DFT results

## amorphous Al2O3 on β-Ga2O3(-201), O vacancy (charge 0; 1.9 Å into the amorphous Al2O3 from the interface; nearest its centre are Al at 1.7 Å, Al at 1.7 Å and Al at 2.0 Å) in a stack
PBEsol on HSE06 geometries results
remark: atoms' shifts narrowly missed their lab check; one small model of the interface; the glass has partly ordered
defect-induced initial-state O 1s core-level shift for one atom 2.9 Å from the defect center: 0.07 eV
defect-induced initial-state O 1s binding-energy shift for one atom 3.0 Å from the defect center (3rd highest value among 3 site types at that distance): -0.19 eV
defect-induced initial-state O 1s core-level shift averaged over 2 atoms at 3.0 Å from the defect centre, 2nd highest of the 3 groups at that distance: -0.06 eV
defect-induced initial-state O 1s binding-energy shift for one atom 3.0 Å from the defect center (highest value among 3 site types at that distance): 0.02 eV
defect-induced initial-state O 1s core-level shift for one atom 3.2 Å from the defect center: -0.01 eV
defect-induced initial-state O 1s core-level shift for one atom 3.3 Å from the defect center: 0.05 eV

## (100) HfF$_{4}$ surface, ligand transfer F* + TiCl4 → Cl* + TiFCl3, which hands Cl to a top Hf atom (originally bonded to 6 F; already with 2 Cl in place of as many F), 1.52 nm² surface cell
r2SCAN+rVV10 results
remark: this method missed its lab check on barriers; a higher saddle may lie on the way; other bonds change too; the barrier may be largely the molecule's release from another site; the saddle may be that of another motion
intrinsic barrier from the adsorbed state: 0.70 eV
transition-state energy vs. reactants at infinite separation: -0.28 eV
barrier for the reverse step, starting from the adsorbed products: 0.26 eV
overall energy barrier, desorption included (largest energy rise from any state to any later state): 1.58 eV

## orthorhombic CMo$_{2}$ (Pbcn), cleavage fracture on (010) planes, ζ-Fe$_{2}$N type, a < c < b, cleaved between planes 1.54 Å apart, mixed Mo/C termination on both faces
PBEsol on rescaled r2SCAN geometries results
remark: not checked against measurements; may be of another magnetic state
work of cleavage into two relaxed (1×1) surfaces: 6.78 J/m2
sum of the unrelaxed surface energies of the two cleavage faces (γ$_{1}$ + γ$_{2}$): 7.87 J/m2
rigid-block cohesive strength estimated at the separation of maximum traction in r2SCAN: 50.5 GPa

## bare Si(111), with adatoms and rest atoms (2×2), C atom (in CH3; bonded to 3 H, and to Si of the surface) of reacted AlMe3 (split into C2H6Al (on Si) and CH3 (on Si)), coverage 0.65 per nm²
r2SCAN ΔSCF on r2SCAN+rVV10 geometries results
remark: not checked against measurements; the real surface's full reconstruction is left out; other products may be lower
ΔE$_{B}$(C 1s) relative to gaseous Me3Al (reference C bound to 3 H and Al): -0.89 eV
C 1s core-electron binding-energy shift excluding final-state relaxation, relative to C coordinated by 3 H and Al in gas-phase AlMe₃: 1.14 eV
C 1s CLS final-state contribution (ref. C bonded to 3 H and Al, gaseous TMA): -2.03 eV

## the reactant complex of the gas-phase oxidative addition RhCl(CO)2 + SiHCl3 → RhH(SiCl3)Cl(CO)2, singlet
PW6B95-D3(BJ)//ωB97X-D3(BJ) results
remark: not checked against measurements
enthalpy at 298 K with respect to the infinitely separated reactants: -60.6 kJ mol⁻¹

## (101)-oriented α-cristobalite SiO$_{2}$ with a single-silanol surface concentration of 4.9 × 10¹⁴ cm⁻², surface O atom (bonded to H and Si, and to Sr of the adsorbate; 0.1 Å above the adsorbate-free surface's top heavy atom) beside intact adsorbed Sr(C5Me5)2, adsorbed at a surface density of 0.61 × 10¹⁴ per cm²
HSE06 ΔSCF on r2SCAN+rVV10 geometries results
remark: its lab check passed, but had no case like this; at best metastable, as a reacted form is lower
O 1s binding energy (referenced to the vacuum level of the adsorbate-free surface, calibrated to one measured line): 538.57 eV
O 1s binding energy shift relative to the substrate peak: 0.62 eV

## bare (111)-oriented aluminum surface, surface Al atom (bonded to 7 Al, and to O of the adsorbate; 0.2 Å above the adsorbate-free surface's top heavy atom; one of 2 alike) beside intact adsorbed CO2, adsorbed at a surface density of 0.91 × 10¹⁴ per cm²
PBEsol ΔSCF on r2SCAN+rVV10 geometries results
remark: its lab check passed, but had no case like this; at best metastable, as a reacted form is lower
BE(Al 2p3/2) relative to the Fermi edge with single-line experimental calibration: 73.06 eV
Al 2p3/2 binding energy shift relative to the substrate peak: 0.42 eV

## 4H-SiC (P63mc), Be on Si's site next to Sc on Si's site, 4H polytype, charge -1, on the Si site with 4 C at 1.88 to 1.89 Å, atom: Sc with 5 C at 2.10 to 2.91 Å, part of the defect
r2SCAN ΔSCF results
remark: such values missed their lab check, which had only other elements; HSE06 may give another structure
Sc 2p core-level shift with respect to Sc_Si in the -1 charge state: 0.76 eV
Sc 2p BE shift due to initial-state effects, relative to the Sc-on-Si defect at q = -1: 0.94 eV
core-hole screening contribution to the Sc 2p binding-energy shift with respect to substitutional Sc_Si with charge -1: -0.18 eV

## Mo(CO)6/freestanding 1L-MoS2 with V_S in the top S plane at a concentration of 1 per 16 sites of that plane, coverage 0.72 × 10¹⁴ cm⁻², molecular state
r2SCAN+rVV10 results
remark: at best metastable, as a reacted form is lower in r2SCAN+rVV10
smallest interatomic distance between non-bonded adsorbate C and surface S atoms: 3.52 angstrom

## monoclinic HfO$_{2}$ (P2$_{1}$/c), H in an interstitial position paired with an O self-interstitial, spin state with total moment 1 μB for defect charge 0 and 0 μB for defect charge -1
DFT (r2SCAN) results
remark: one charge is never the lowest (negative U); this method missed its lab check
acceptor ionization energy (0/-1): 0.96 eV
transition level ε(0/-1) measured down from the CBM: 3.63 eV

## bilayer of GaSe-type Ga2SSe (S-Ga-Ga-Se from the bottom) in AbbA AccA stacking, registry given bottom first, anions in caps
HSE06-D3(BJ) on r2SCAN+rVV10 geometries results
remark: not checked against measurements
dipole potential step (upper vacuum relative to lower vacuum): 447.2 mV

## outward oxygen transport at the MoSi$_{2}$(112) surface (tetragonal phase, Si termination), surface coverage of 9.7 O atoms per nm², 8 per supercell, most weakly adsorbed atom going from its most favorable site no deeper than 2.15 Å to its most favorable surface site, the rest left on the surface
BEEF-vdW on rescaled rev-vdW-DF2 geometries results
remark: not checked against measurements; the layer reconstructs the surface, and other reconstructions may be lower; a whole plane shifted sideways, so it may depend on the slab's size; metastable, as a structure with a displaced host atom lies over 1 eV lower
overall activation energy (no ZPE): 0.34 eV

## reaction MoO2(acac)2* → MoO2(CH3C(O)CHC(CH2)O)(acac)* + H* on Mo(321) precovered with 5.4 CH3 per nm², 1.67 nm² cell, acac: acetylacetonate
r2SCAN+rVV10//rev-vdW-DF2 results
remark: the same calculation in rev-vdW-DF2 missed its lab check on clean surfaces' barriers; the layer rearranges into a higher form than its reference, and a lower one may exist; a stray imaginary mode, so a lower structure may lie near; the search may have missed a lower arrangement of the layer
intrinsic activation energy of the surface step, from the adsorbed reactant: 0.68 eV

## solution-phase exchange [WO$_{3}$(OH)]⁻ + C$_{4}$H$_{6}$O$_{5}$ ⇄ [WO$_{2}$(C$_{4}$H$_{4}$O$_{5}$)(OH)]⁻ + H$_{2}$O (solvent: water), ligand, in any protonation state: L-malate
ωB97M-V/SMD//B3LYP-D4 with no outer waters results
remark: not checked against measurements, and ωB97M-V/SMD's mean absolute error on binding constants is 9.3 log units
logarithmic equilibrium constant log K at 25 °C: 7.7
ΔG°_rxn(25 °C): -43.9 kJ mol⁻¹

## a-InGaZnO (In:Ga:Zn = 1:1:4), O atom (bonded to 1 In, 1 Ga and 2 Zn; 3.05 Å from the defect) at an O vacancy with one H 3.0 Å away (charge -1; as H on metal; the missing O was bonded to 1 In and 2 Zn; the metals nearest to the vacant site are In at 1.5 Å, Zn at 1.7 Å, Zn at 2.6 Å, Ga at 3.1 Å and Zn at 3.1 Å)
HSE06 on r2SCAN geometries results
remark: such values missed their lab check; a learned potential made the glass; metals trap two of the electrons, and in HSE06 such forms are almost never as stable as charge +1
C_Q(¹⁷O): -2.18 MHz

## monoclinic Ga$_{2}$O$_{3}$, O-site P, 4-fold Ga-coordinated O site, mean distance 2.01 Å, total magnetic moment 1 μB for q = +4 and 0 μB for q = +3
HISS results
remark: it has rearranged away from the named sites; one charge is never the lowest (negative U); the same atoms are lower as another defect; an unsure charge correction; such values missed their lab check
Franck–Condon relaxation energy in charge state +4 after a vertical transition from charge state +3: 1.42 eV
Franck–Condon relaxation energy in charge state +3 after a vertical transition from charge state +4: 2.06 eV

## clean cubic TaN(100) in a distorted geometry, surface Ta atom (bonded to 5 N, and to F of the adsorbate; 0.5 Å below the adsorbate-free surface's top heavy atom; one of 4 alike) beside reacted SF4 (split into S (on Ta) and 4 × F (on Ta)), adsorbed at a surface density of 0.65 × 10¹⁴ per cm²
r2SCAN ΔSCF on r2SCAN+rVV10 geometries results
remark: its lab check passed, but had no case like this; the thin slab distorts; the surface is metastable, as it has a lower form; the slab is probably too thin, so it may be 0.4 eV off; its calibration, in a metal, may not carry over; other products may be lower
BE(Ta 4f7/2) relative to the Fermi edge with single-line experimental calibration: 24.43 eV

## substitutional Cu on W sites at the WSi$_{2}$(110)/TaN(0001) interface (tetragonal WSi$_{2}$, Ta-terminated WC-type TaN), lowest-energy site, one solute atom per 0.71 nm², 4:9 surface unit cell match, twist angle 0.2°, TaN strain 3.1% and 2.3%
DFT (r2SCAN) results
remark: an idealized interface, with no sites tried inside the TaN
shortest Cu-Si distance from the solute: 2.31 angstrom
shortest Cu-Ta distance from the solute: 2.66 angstrom
shortest Cu-W distance from the solute: 2.91 angstrom
atoms-in-molecules (AIM) charge of the Cu solute atom: -0.49 e
Hirshfeld magnetic moment of the Cu solute: 0.00 μB
Voronoi volume V$_{V}$ of solute Cu: 13.3 Å^3

## cubic Pt (Fm$\bar{3}$m), interstitial P (P$_{i}$) diffusion, exposed to PH$_{3}$ and H$_{2}$ at 1 bar each, extrapolated from infinite dilution, ignoring compound formation
r2SCAN+rVV10 + harmonic transition-state theory on rescaled r2SCAN geometries and vibrations results
remark: not checked against measurements; run without spin, though r2SCAN would give the crystal moments; the small cell strains the saddle, raising its energy
log10 permeability in atoms/(m·s) at 100 °C: 2.0
log10 permeability in atoms/(m·s) at 400 °C: 11.4

## amorphous In-Zn oxide (In:Zn = 2:1), O atom (bonded to 4 In; 3.61 Å from the defect) at an O vacancy holding one H (charge +1; as H on metal; the missing O was bonded to 3 In and 1 Zn; nearest metals In at 2.3 Å, In at 2.4 Å, In at 2.4 Å, Zn at 2.7 Å and In at 2.9 Å)
DFT (r2SCAN) results
remark: such values missed their lab check; a learned potential made the glass; the structure isn't a minimum in HSE06; includes a lasting rearrangement of the glass
C_Q(¹⁷O): 1.91 MHz
quadrupolar asymmetry parameter η$_{Q}$: 0.80

## GaN(10$\bar{1}$0) fully covered with Ga-NH$_{2}$ and N-H groups (one NH$_{2}$ per top Ga, one H per top N), Cl atom (no bond to the surface; accepting 5 H bonds from N) of reacted HCl (split into Cl (with no bond to the surface) and H (on N)), adsorbed at a surface density of 1.01 × 10¹⁴ per cm²
r2SCAN ΔSCF on r2SCAN+rVV10 geometries results
remark: its lab check passed, but had no case like this; other products may be lower
Cl 2p3/2 binding energy (referenced to the vacuum level of the adsorbate-free surface, calibrated to one measured line): 201.36 eV

## bare (0001)-oriented ruthenium surface, Cl atom (bonded to Ta) of intact adsorbed TaCl5, adsorbed at a surface density of 0.99 × 10¹⁴ per cm²
r2SCAN ΔSCF on r2SCAN+rVV10 geometries results
remark: not checked against measurements
initial-state part of the Cl 2p3/2 shift (relative to Cl bonded to Ta in gaseous TaCl5, a mean over 5 such atoms, after adding the adsorbate-free surface's work function): -1.22 eV

## a-SnO$_{2}$ with interstitial H, Fermi level at the conduction band edge, relative to ½H$_{2}$
DFT (r2SCAN) results
remark: a learned potential made the glass; not checked against measurements
σ(E$_{f}$) at the most stable site across samples, q = +1: 0.10 eV
s.d. across samples of the lowest-energy-site defect formation energy (charge state -1, hydride-only data for charge state -1): 0.19 eV

## adsorbed Al monomer on compressively strained Ni(111) (1.5%, biaxial)
RPBE results
closest Ni separation at the diffusion saddle point (lowest-barrier hop): 2.31 angstrom
transition-state height above the clean surface's topmost atom, for the lowest-barrier hop: 1.87 angstrom
Bader charge at the saddle point for the most favorable hop: 0.94 e
absolute value of the Hirshfeld-projected spin moment on the adatom, easiest-hop TS: 0.11 μB